| crystal | space group | system | functional | work function [eV] |
|---|---|---|---|---|
| RhRu5 | R32 | (10-10) face, 6.7-Å-thick slab | r²SCAN | 4.5 |